First-principles data

Crystal  Symmetry  System  Functional  min. optical phonon freq. at Γ (imag. as negative) [cm-1]
MgPb3Se3Te  R3m  on the lattice of CdPb3Se3Te  MACE-MPA-0 (machine-learned potential)  30.76
Ga3BP4  P-4m2  +2.25% biaxial strain in the (001) plane  MACE-MPA-0+D3(BJ) (machine-learned potential)  79.71